Computed values

At the ωB97M-V//ωB97X-D3(BJ) level, gaseous MoCpH(CO)2 (name: dicarbonyl(cyclopentadienyl)hydridomolybdenum) shows a Mo 4d weight in the excess-electron MO of the relaxed anion of 61 %, a C 2p weight in the excess-electron MO of the relaxed anion of 19 %, an O 2p weight in the excess-electron MO of the relaxed anion of 17 % and an rms radius of the anion orbital holding the extra electron after geometry relaxation of 1.8 angstrom.
At the ωB97M-V//ωB97X-D3(BJ) level, gaseous MoCl3(OMe) (name: trichloro(methoxo)molybdenum) shows a Mo 4d weight in the excess-electron MO of the relaxed anion of 68 %, a Cl 3p weight in the excess-electron MO of the relaxed anion of 22 %, an O 2p weight in the excess-electron MO of the relaxed anion of 4 %, an added-electron orbital character not attributable to occupied free-atom shells (geometry-optimized anion) of 5 % and an rms radius of the anion orbital holding the extra electron after geometry relaxation of 1.6 angstrom.
According to ωB97M-V//ωB97X-D3(BJ), gaseous Mo(NtBu)2(OH)2 (name: bis(tert-butylimido)dihydroxomolybdenum) has a Mo 4d weight in the excess-electron MO of the relaxed anion of 66 %, a N 2p weight in the excess-electron MO of the relaxed anion of 9 %, a Mo 5s weight in the excess-electron MO of the relaxed anion of 7 %, an O 2p weight in the excess-electron MO of the relaxed anion of 7 %, an added-electron orbital character not attributable to occupied free-atom shells (geometry-optimized anion) of 4 % and an rms radius of the anion orbital holding the extra electron after geometry relaxation of 1.6 angstrom.
According to ωB97M-V//ωB97X-D3(BJ), gaseous MoF5(SMe) (name: pentafluoro(methanethiolato)molybdenum) has a Mo 4d weight in the excess-electron MO of the relaxed anion of 66 %, a F 2p weight in the excess-electron MO of the relaxed anion of 25 %, an added-electron orbital character not attributable to occupied free-atom shells (geometry-optimized anion) of 6 % and an rms radius of the anion orbital holding the extra electron after geometry relaxation of 1.4 angstrom.
At the ωB97M-V//ωB97X-D3(BJ) level, gaseous Mo(PhEt)(CO)2 (name: dicarbonyl(ethylbenzene)molybdenum) shows a Mo 4d weight in the excess-electron MO of the relaxed anion of 38 %, a C 2p weight in the excess-electron MO of the relaxed anion of 35 %, a Mo 5s weight in the excess-electron MO of the relaxed anion of 13 %, an O 2p weight in the excess-electron MO of the relaxed anion of 9 %, an added-electron orbital character not attributable to occupied free-atom shells (geometry-optimized anion) of 4 % and an rms radius of the anion orbital holding the extra electron after geometry relaxation of 2.1 angstrom.
According to ωB97M-V//ωB97X-D3(BJ), gaseous MoCl2(OMe) (name: dichloro(methoxo)molybdenum) has a Mo 4d weight in the excess-electron MO of the relaxed anion of 67 %, a Cl 3p weight in the excess-electron MO of the relaxed anion of 16 %, a Mo 5s weight in the excess-electron MO of the relaxed anion of 5 %, an O 2p weight in the excess-electron MO of the relaxed anion of 4 %, an added-electron orbital character not attributable to occupied free-atom shells (geometry-optimized anion) of 5 % and an rms radius of the anion orbital holding the extra electron after geometry relaxation of 1.6 angstrom.
According to ωB97M-V//ωB97X-D3(BJ), gaseous MoCl2Br3 (name: tribromodichloromolybdenum) has a Mo 4d weight in the excess-electron MO of the relaxed anion of 63 %, a Br 4p weight in the excess-electron MO of the relaxed anion of 23 %, a Cl 3p weight in the excess-electron MO of the relaxed anion of 12 % and an rms radius of the anion orbital holding the extra electron after geometry relaxation of 1.8 angstrom.
According to ωB97M-V//ωB97X-D3(BJ), gaseous MoCp(allyl)(CO) (name: (allyl)(carbonyl)(cyclopentadienyl)molybdenum) has a Mo 4d weight in the excess-electron MO of the relaxed anion of 58 %, a C 2p weight in the excess-electron MO of the relaxed anion of 25 %, an O 2p weight in the excess-electron MO of the relaxed anion of 14 % and an rms radius of the anion orbital holding the extra electron after geometry relaxation of 1.8 angstrom.
According to ωB97M-V//ωB97X-D3(BJ), gaseous MoOCl4 (name: tetrachlorooxomolybdenum) has a Mo 4d weight in the excess-electron MO of the relaxed anion of 66 %, a Cl 3p weight in the excess-electron MO of the relaxed anion of 31 % and an rms radius of the anion orbital holding the extra electron after geometry relaxation of 1.7 angstrom.
At the ωB97M-V//ωB97X-D3(BJ) level, gaseous MoO2MeCl (name: chloro(methyl)dioxomolybdenum) shows a Mo 4d weight in the excess-electron MO of the relaxed anion of 65 %, an O 2p weight in the excess-electron MO of the relaxed anion of 17 %, a Cl 3p weight in the excess-electron MO of the relaxed anion of 8 %, an added-electron orbital character not attributable to occupied free-atom shells (geometry-optimized anion) of 5 % and an rms radius of the anion orbital holding the extra electron after geometry relaxation of 1.6 angstrom.
At the ωB97M-V//ωB97X-D3(BJ) level, gaseous MoMe6 (name: hexamethylmolybdenum) shows a Mo 4d weight in the excess-electron MO of the relaxed anion of 88 %, a H 1s weight in the excess-electron MO of the relaxed anion of 9 % and an rms radius of the anion orbital holding the extra electron after geometry relaxation of 1.4 angstrom.
At the ωB97M-V//ωB97X-D3(BJ) level, gaseous MoCp2Me (name: bis(cyclopentadienyl)(methyl)molybdenum) shows a Mo 4d weight in the excess-electron MO of the relaxed anion of 78 %, a C 2p weight in the excess-electron MO of the relaxed anion of 15 % and an rms radius of the anion orbital holding the extra electron after geometry relaxation of 1.6 angstrom.
According to ωB97M-V//ωB97X-D3(BJ), gaseous MoOCl(NEtMe) (name: chloro(ethylmethylamido)oxomolybdenum) has a Mo 4d weight in the excess-electron MO of the relaxed anion of 72 %, a Mo 5s weight in the excess-electron MO of the relaxed anion of 22 % and an rms radius of the anion orbital holding the extra electron after geometry relaxation of 1.6 angstrom.
At the ωB97M-V//ωB97X-D3(BJ) level, gaseous MoO2(NH2) (name: amidodioxomolybdenum) shows a Mo 4d weight in the excess-electron MO of the relaxed anion of 62 %, a Mo 5s weight in the excess-electron MO of the relaxed anion of 26 %, an O 2p weight in the excess-electron MO of the relaxed anion of 9 % and an rms radius of the anion orbital holding the extra electron after geometry relaxation of 1.6 angstrom.
According to ωB97M-V//ωB97X-D3(BJ), gaseous MoH5 (name: molybdenum pentahydride) has a Mo 4d weight in the excess-electron MO of the relaxed anion of 74 %, a H 1s weight in the excess-electron MO of the relaxed anion of 19 % and an rms radius of the anion orbital holding the extra electron after geometry relaxation of 1.5 angstrom.
According to ωB97M-V//ωB97X-D3(BJ), gaseous MoOBr2 (name: dibromooxomolybdenum) has a Mo 4d weight in the excess-electron MO of the relaxed anion of 77 %, a Mo 5s weight in the excess-electron MO of the relaxed anion of 18 % and an rms radius of the anion orbital holding the extra electron after geometry relaxation of 1.5 angstrom.